Calculated properties

Crystal  Space group  Functional  D(EF) [per eV per atom]
Ca3Cu8Ga3  C2/m, #12  DFT (r2SCAN)  0.41